Simulation summary

harmonic transition-state theory on RPBE//rev-vdW-DF2 run on elementary step *BO → *B + *O on Mo(111) finished: log₁₀ of the forward rate constant kf (s⁻¹) at 200 °C = 3.6, log₁₀ of the forward rate constant kf (s⁻¹) at 300 °C = 5.1, log₁₀ of the forward rate constant kf (s⁻¹) at 400 °C = 6.3, base-10 logarithm of the per-site reverse rate constant in s⁻¹ at 300 °C and unit coverages = 8.5
harmonic transition-state theory on RPBE//rev-vdW-DF2 run on reaction dmap* → CH3CHCH2N(CH3)CH3* + O* on Ni/Si-terminated NiSi(111), dmap: 1-dimethylamino-2-propoxide (remark: further bonds break past the saddle) finished: log₁₀ of the forward rate constant kf (s⁻¹) at 200 °C = 2.3, log₁₀ of the forward rate constant kf (s⁻¹) at 300 °C = 4.2, log₁₀ of the forward rate constant kf (s⁻¹) at 400 °C = 5.6, base-10 logarithm of the per-site reverse rate constant in s⁻¹ at 300 °C and unit coverages = -5.9
harmonic transition-state theory on rev-vdW-DF2 run on CH3CH(CH2)CH3(ads) → CH3C(CH2)CH3(ads) + H(ads) on RhAl(110) with mixed Al/Rh termination (remark: this method missed its lab check on barriers) finished: log₁₀ of the forward rate constant kf (s⁻¹) at 200 °C = 8.9, log₁₀ of the forward rate constant kf (s⁻¹) at 300 °C = 9.6, log₁₀ of the forward rate constant kf (s⁻¹) at 400 °C = 10.0, base-10 logarithm of the per-site reverse rate constant in s⁻¹ at 300 °C and unit coverages = 5.2
harmonic transition-state theory on r2SCAN+rVV10//rev-vdW-DF2 run on the reaction Al(CH2CHCH2)(CH3)* → Al(CH2CHCH2)* + CH3* on Al/Ni-terminated NiAl(110) (remark: the same calculation in rev-vdW-DF2 missed its lab check on barriers) finished: log₁₀ of the forward rate constant kf (s⁻¹) at 200 °C = 5.9, log₁₀ of the forward rate constant kf (s⁻¹) at 300 °C = 7.1, log₁₀ of the forward rate constant kf (s⁻¹) at 400 °C = 7.9, base-10 logarithm of the per-site reverse rate constant in s⁻¹ at 300 °C and unit coverages = 10.5
harmonic transition-state theory on optB88-vdW//rev-vdW-DF2 run on the reaction SiH3SiH* → SiH3* + SiH* on Si-terminated NbSi2(10-12) (remark: the same calculation in rev-vdW-DF2 missed its lab check on barriers) finished: log₁₀ of the forward rate constant kf (s⁻¹) at 200 °C = 7.4, log₁₀ of the forward rate constant kf (s⁻¹) at 300 °C = 8.3, log₁₀ of the forward rate constant kf (s⁻¹) at 400 °C = 8.9, base-10 logarithm of the per-site reverse rate constant in s⁻¹ at 300 °C and unit coverages = 4.1
harmonic transition-state theory on r2SCAN+rVV10//rev-vdW-DF2 run on the reaction SiHN(C(CH3)(NCH3))(CH3)* → SiN(C(CH3)(NCH3))(CH3)* + H* on Cu(111) (remark: the same calculation in rev-vdW-DF2 missed its lab check on barriers) finished: log₁₀ of the forward rate constant kf (s⁻¹) at 200 °C = 9.5, log₁₀ of the forward rate constant kf (s⁻¹) at 300 °C = 10.1, log₁₀ of the forward rate constant kf (s⁻¹) at 400 °C = 10.6, base-10 logarithm of the per-site reverse rate constant in s⁻¹ at 300 °C and unit coverages = 9.3
harmonic transition-state theory on rev-vdW-DF2 run on reaction Ti(N(CH3)2)2(NH)* → Ti(N(CH3)2)(NH)* + N(CH3)2* on N/Ti-terminated TiN(100) (remark: this method missed its lab check on barriers) finished: log₁₀ of the forward rate constant kf (s⁻¹) at 200 °C = -6.6, log₁₀ of the forward rate constant kf (s⁻¹) at 300 °C = -3.2, log₁₀ of the forward rate constant kf (s⁻¹) at 400 °C = -0.8, base-10 logarithm of the per-site reverse rate constant in s⁻¹ at 300 °C and unit coverages = 7.0
harmonic transition-state theory on optB88-vdW//rev-vdW-DF2 run on bond cleavage in MoO(NH)Cl3* yielding MoO(NH)Cl2* and Cl* on the Mo/N-terminated (001) facet of β-phase Mo2N (remark: the same calculation in rev-vdW-DF2 missed its lab check on barriers) finished: log₁₀ of the forward rate constant kf (s⁻¹) at 200 °C = 12.1, log₁₀ of the forward rate constant kf (s⁻¹) at 300 °C = 12.2, log₁₀ of the forward rate constant kf (s⁻¹) at 400 °C = 12.3, base-10 logarithm of the per-site reverse rate constant in s⁻¹ at 300 °C and unit coverages = 3.7
harmonic transition-state theory on rev-vdW-DF2 run on reaction RuCp2* → Ru(Cp)* + (Cp)* on Ru(0001) precovered with 7.5 H per nm², in-plane cell area 1.59 nm² (remark: this method missed its lab check on clean surfaces' barriers; DFT didn't follow the whole path; may be too fast, as any rise to the separated fragments isn't counted) finished: log₁₀ of the forward rate constant kf (s⁻¹) at 200 °C = -1.5, log₁₀ of the forward rate constant kf (s⁻¹) at 300 °C = 1.0, log₁₀ of the forward rate constant kf (s⁻¹) at 400 °C = 2.7, common logarithm of the reaction probability per surface collision from the gas phase at 300 °C, layer blocking not included = -6.1
harmonic transition-state theory on rev-vdW-DF2 run on reaction Ta(N(CH3)2)4(NH2)* + H* → Ta(N(CH3)2)3(NH2)* + HN(CH3)2* on N-terminated ε-TaN(10-11) (remark: this method missed its lab check on barriers; a much lower path may exist) finished: log10 of the forward reaction rate per site in s⁻¹ at unit coverages and 200 °C = -16.9, log10 of the forward reaction rate per site in s⁻¹ at unit coverages and 300 °C = -11.6, log10 of the forward reaction rate per site in s⁻¹ at unit coverages and 400 °C = -7.9, base-10 logarithm of the per-site reverse rate constant in s⁻¹ at 300 °C and unit coverages = -22.6
harmonic transition-state theory on rev-vdW-DF2 run on surface reaction Ru(CH3CH(CH2)CH3)Cl(CO)3(ads) + H(ads) → RuCl(CO)3(ads) + CH3CH(CH3)CH3(ads) on aluminum-terminated RuAl(100) (remark: this method missed its lab check on barriers) finished: log10 of the forward reaction rate per site in s⁻¹ at unit coverages and 200 °C = -3.0, log10 of the forward reaction rate per site in s⁻¹ at unit coverages and 300 °C = -0.2, log10 of the forward reaction rate per site in s⁻¹ at unit coverages and 400 °C = 1.9, base-10 logarithm of the per-site reverse rate constant in s⁻¹ at 300 °C and unit coverages = -8.6
harmonic transition-state theory on rev-vdW-DF2 run on TiBr4(ad) + Al(N(CH3)2)2(ad) → TiBr3(ad) + Al(N(CH3)2)2Br(ad) on Al3Ti(110) (Al-terminated) (remark: this method missed its lab check on barriers; the program warned about an electronic state) finished: log10 of the forward reaction rate per site in s⁻¹ at unit coverages and 200 °C = 7.8, log10 of the forward reaction rate per site in s⁻¹ at unit coverages and 300 °C = 8.6, log10 of the forward reaction rate per site in s⁻¹ at unit coverages and 400 °C = 9.2, base-10 logarithm of the per-site reverse rate constant in s⁻¹ at 300 °C and unit coverages = 8.2
harmonic transition-state theory on rev-vdW-DF2 run on CH3C* → CH2C* + H* on Ir(211) (remark: this method missed its lab check on barriers) finished: log₁₀ of the forward rate constant kf (s⁻¹) at 200 °C = 7.3, log₁₀ of the forward rate constant kf (s⁻¹) at 300 °C = 8.2, log₁₀ of the forward rate constant kf (s⁻¹) at 400 °C = 8.9, base-10 logarithm of the per-site reverse rate constant in s⁻¹ at 300 °C and unit coverages = 6.3
harmonic transition-state theory on RPBE//rev-vdW-DF2 run on hydrogen transfer from N(CH3)2* to the Sc/Si-terminated ScSi(010) surface (c < a < b axis convention) to give CH3NCH2* and H* finished: log₁₀ of the forward rate constant kf (s⁻¹) at 200 °C = 2.3, log₁₀ of the forward rate constant kf (s⁻¹) at 300 °C = 4.2, log₁₀ of the forward rate constant kf (s⁻¹) at 400 °C = 5.5
harmonic transition-state theory on r2SCAN+rVV10//rev-vdW-DF2 run on the reaction CHCHCHCHC* → CHCCHCHC* + H* on Al-terminated γ-TiAl(110) (remark: the same calculation in rev-vdW-DF2 missed its lab check on barriers; the surface itself rearranges; the slab's lower magnetic state isn't used) finished: log₁₀ of the forward rate constant kf (s⁻¹) at 200 °C = -2.2, log₁₀ of the forward rate constant kf (s⁻¹) at 300 °C = 0.4, log₁₀ of the forward rate constant kf (s⁻¹) at 400 °C = 2.3, base-10 logarithm of the per-site reverse rate constant in s⁻¹ at 300 °C and unit coverages = -2.3
harmonic transition-state theory on optB88-vdW//rev-vdW-DF2 run on the reaction CHC* + O* → C2* + OH* on Co(0001) (remark: the same calculation in rev-vdW-DF2 missed its lab check on barriers) finished: log10 of the forward reaction rate per site in s⁻¹ at unit coverages and 200 °C = -2.3, log10 of the forward reaction rate per site in s⁻¹ at unit coverages and 300 °C = 0.4, log10 of the forward reaction rate per site in s⁻¹ at unit coverages and 400 °C = 2.3, base-10 logarithm of the per-site reverse rate constant in s⁻¹ at 300 °C and unit coverages = 7.0
harmonic transition-state theory on RPBE//rev-vdW-DF2 run on the reaction SiHF* → SiF* + H* on Si-terminated MnP-type RhSi(011) (axes b < a < c) finished: log₁₀ of the forward rate constant kf (s⁻¹) at 200 °C = 9.4, log₁₀ of the forward rate constant kf (s⁻¹) at 300 °C = 10.0, log₁₀ of the forward rate constant kf (s⁻¹) at 400 °C = 10.3, base-10 logarithm of the per-site reverse rate constant in s⁻¹ at 300 °C and unit coverages = 9.0
harmonic transition-state theory on optB88-vdW//rev-vdW-DF2 run on reaction Rh(Cp)* → Rh* + (Cp)* on Rh(111) precovered with 7.9 CO per nm², in-plane cell area 1.01 nm² (remark: the same calculation in rev-vdW-DF2 missed its lab check on clean surfaces' barriers; a lower path may have been missed; DFT didn't follow the whole path) finished: log₁₀ of the forward rate constant kf (s⁻¹) at 200 °C = -8.1, log₁₀ of the forward rate constant kf (s⁻¹) at 300 °C = -4.7, log₁₀ of the forward rate constant kf (s⁻¹) at 400 °C = -2.4, base-10 logarithm of the per-site reverse rate constant in s⁻¹ at 300 °C and unit coverages = 3.1
harmonic transition-state theory on rev-vdW-DF2 run on C2H2(ads) → CHC(ads) + H(ads) on Al-terminated θ-phase CuAl2(001) (remark: this method missed its lab check on barriers) finished: log₁₀ of the forward rate constant kf (s⁻¹) at 200 °C = -1.5, log₁₀ of the forward rate constant kf (s⁻¹) at 300 °C = 1.2, log₁₀ of the forward rate constant kf (s⁻¹) at 400 °C = 3.0, log₁₀ of the surface reaction probability per collision from the gas phase at 300 °C = 0.0
harmonic transition-state theory on r2SCAN+rVV10//rev-vdW-DF2 run on WI2(ads) → WI(ads) + I(ads) on Si-terminated tetragonal WSi2(112) (remark: the same calculation in rev-vdW-DF2 missed its lab check on barriers) finished: log₁₀ of the forward rate constant kf (s⁻¹) at 200 °C = 8.4, log₁₀ of the forward rate constant kf (s⁻¹) at 300 °C = 9.1, log₁₀ of the forward rate constant kf (s⁻¹) at 400 °C = 9.6, base-10 logarithm of the per-site reverse rate constant in s⁻¹ at 300 °C and unit coverages = 8.8
harmonic transition-state theory on optB88-vdW//rev-vdW-DF2 run on Co(tmeda)Cl2* + Al(CH3)2* → Co(tmeda)Cl* + Al(CH3)2Cl* on the Al/Co-terminated CoAl(110) surface, tmeda: tetramethylethylenediamine (remark: the same calculation in rev-vdW-DF2 missed its lab check on barriers; only an estimate, as no saddle converged) finished: log10 of the forward reaction rate per site in s⁻¹ at unit coverages and 200 °C = 9.7, log10 of the forward reaction rate per site in s⁻¹ at unit coverages and 300 °C = 9.8, log10 of the forward reaction rate per site in s⁻¹ at unit coverages and 400 °C = 9.9, base-10 logarithm of the per-site reverse rate constant in s⁻¹ at 300 °C and unit coverages = 4.0
harmonic transition-state theory on r2SCAN+rVV10//rev-vdW-DF2 run on Al(C2H5)3Cl(a) → Al(C2H5)2Cl(a) + C2H5(a), IrAl(110), Al/Ir termination (remark: the same calculation in rev-vdW-DF2 missed its lab check on barriers; a bond is so stretched that an adsorbate may be little more than its pieces; the barrier may be far too high, as the path may not begin at the reactant's lowest pose; the path may not begin at the reactant's pose; no saddle was found on the path) finished: log₁₀ of the forward rate constant kf (s⁻¹) at 200 °C = 8.7, log₁₀ of the forward rate constant kf (s⁻¹) at 300 °C = 9.6, log₁₀ of the forward rate constant kf (s⁻¹) at 400 °C = 10.3
harmonic transition-state theory on rev-vdW-DF2 run on the reaction TaF5* + AlH2* → TaF4* + AlH2F* on Al-terminated Al3Ta(110) (remark: this method missed its lab check on barriers) finished: log10 of the forward reaction rate per site in s⁻¹ at unit coverages and 200 °C = 12.1, log10 of the forward reaction rate per site in s⁻¹ at unit coverages and 300 °C = 12.2, log10 of the forward reaction rate per site in s⁻¹ at unit coverages and 400 °C = 12.3, base-10 logarithm of the per-site reverse rate constant in s⁻¹ at 300 °C and unit coverages = 5.0
harmonic transition-state theory on optB88-vdW//rev-vdW-DF2 run on reaction MoF5* + SiCl3* → MoF4* + SiCl3F* on Si-terminated hexagonal MoSi2(10-11) (remark: the same calculation in rev-vdW-DF2 missed its lab check on barriers; the surface itself rearranges; further bonds break past the saddle) finished: log10 of the forward reaction rate per site in s⁻¹ at unit coverages and 200 °C = -2.0, log10 of the forward reaction rate per site in s⁻¹ at unit coverages and 300 °C = 0.7, log10 of the forward reaction rate per site in s⁻¹ at unit coverages and 400 °C = 2.6, base-10 logarithm of the per-site reverse rate constant in s⁻¹ at 300 °C and unit coverages = -2.5
harmonic transition-state theory on rev-vdW-DF2 run on loss of one Br atom from adsorbed SiBr2N(CH3)2 to the surface, forming SiBrN(CH3)2* and Br*, on Si-terminated TaSi2(10-12) (remark: this method missed its lab check on barriers) finished: log₁₀ of the forward rate constant kf (s⁻¹) at 200 °C = 8.9, log₁₀ of the forward rate constant kf (s⁻¹) at 300 °C = 9.6, log₁₀ of the forward rate constant kf (s⁻¹) at 400 °C = 10.1, base-10 logarithm of the per-site reverse rate constant in s⁻¹ at 300 °C and unit coverages = 5.7
harmonic transition-state theory on optB88-vdW//rev-vdW-DF2 run on the reaction WHF5* + H* → WF5* + H2* on W(110) (remark: the same calculation in rev-vdW-DF2 missed its lab check on barriers; only an estimate, as no saddle converged) finished: log10 of the forward reaction rate per site in s⁻¹ at unit coverages and 200 °C = 8.1, log10 of the forward reaction rate per site in s⁻¹ at unit coverages and 300 °C = 9.2, log10 of the forward reaction rate per site in s⁻¹ at unit coverages and 400 °C = 9.9, base-10 logarithm of the per-site reverse rate constant in s⁻¹ at 300 °C and unit coverages = 6.3
harmonic transition-state theory on optB88-vdW//rev-vdW-DF2 run on AlHI2(ads) → AlI2(ads) + H(ads) on Al3Sc(111) with mixed Al/Sc termination (remark: the same calculation in rev-vdW-DF2 missed its lab check on barriers) finished: log₁₀ of the forward rate constant kf (s⁻¹) at 200 °C = 10.0, log₁₀ of the forward rate constant kf (s⁻¹) at 300 °C = 10.5, log₁₀ of the forward rate constant kf (s⁻¹) at 400 °C = 10.9, base-10 logarithm of the per-site reverse rate constant in s⁻¹ at 300 °C and unit coverages = 9.5, log₁₀ of the surface reaction probability per collision from the gas phase at 300 °C = 0.0
harmonic transition-state theory on rev-vdW-DF2 run on *Ni(NO) → *Ni + *NO on Ni(111) (remark: this method missed its lab check on barriers; a ligand is bound by another atom than usual) finished: log₁₀ of the forward rate constant kf (s⁻¹) at 200 °C = 10.9, log₁₀ of the forward rate constant kf (s⁻¹) at 300 °C = 11.2, log₁₀ of the forward rate constant kf (s⁻¹) at 400 °C = 11.5
harmonic transition-state theory on RPBE//rev-vdW-DF2 run on reaction EtCpH* → (EtCp)* + H* on Si-terminated IrSi(011) (axes b < a < c), EtCpH: 1-ethylcyclopentadiene finished: log₁₀ of the forward rate constant kf (s⁻¹) at 200 °C = 6.5, log₁₀ of the forward rate constant kf (s⁻¹) at 300 °C = 7.6, log₁₀ of the forward rate constant kf (s⁻¹) at 400 °C = 8.5, base-10 logarithm of the per-site reverse rate constant in s⁻¹ at 300 °C and unit coverages = 7.8, log₁₀ of the surface reaction probability per collision from the gas phase at 300 °C = -7.6
harmonic transition-state theory on RPBE//rev-vdW-DF2 run on decomposition of adsorbed Co(CH3C(O)CHC(CH2)O)(acac) to adsorbed Co(acac) and CH3C(O)CHC(CH2)O fragments on CoSi(100) with Co/Si termination, acac: acetylacetonate (remark: DFT didn't follow the whole path) finished: log₁₀ of the forward rate constant kf (s⁻¹) at 200 °C = 5.4, log₁₀ of the forward rate constant kf (s⁻¹) at 300 °C = 6.8, log₁₀ of the forward rate constant kf (s⁻¹) at 400 °C = 7.9, base-10 logarithm of the per-site reverse rate constant in s⁻¹ at 300 °C and unit coverages = -1.0
harmonic transition-state theory on rev-vdW-DF2 run on reaction Ti(N(CH3)2)3(Cp)* → Ti(N(CH3)2)3* + (Cp)* on Si-terminated C54-TiSi2(111) (remark: this method missed its lab check on barriers; a much lower path may exist; DFT didn't follow the whole path) finished: log₁₀ of the forward rate constant kf (s⁻¹) at 200 °C = 2.0, log₁₀ of the forward rate constant kf (s⁻¹) at 300 °C = 4.0, log₁₀ of the forward rate constant kf (s⁻¹) at 400 °C = 5.5, log₁₀ of the surface reaction probability per collision from the gas phase at 300 °C = -6.3
harmonic transition-state theory on rev-vdW-DF2 run on reaction cyclo[CH(SiH)CHCHCHCH]* → cyclo[CH(Si)CHCHCHCH]* + H* on Si-terminated ZrSi2(021) (axes c < a < b) (remark: this method missed its lab check on barriers; the barrier may be too low, as DFT didn't follow the whole path) finished: log₁₀ of the forward rate constant kf (s⁻¹) at 200 °C = 10.8, log₁₀ of the forward rate constant kf (s⁻¹) at 300 °C = 11.5, log₁₀ of the forward rate constant kf (s⁻¹) at 400 °C = 12.1, base-10 logarithm of the per-site reverse rate constant in s⁻¹ at 300 °C and unit coverages = 5.6